First-principles data

| Formula | Symmetry | Method | Enthalpy of formation [eV atom⁻¹] | expt. |
|---|---|---|---|---|
| Sr8Ca8Y7Ru8O45(BO3) | P1 | DFT-r2SCAN | -2.67 | - |
| CrIr3 intermetallic | I4/mmm | DFT-r2SCAN | -0.19 | - |
| SiC | Pmn21 | DFT-r2SCAN | -0.26 | SiC (cubic, F-43m): formation enthalpy = -66.9 kJ/mol (298 K) |
| Lu2S3 | Pnma | r2SCAN+rVV10 | -2.31 | - |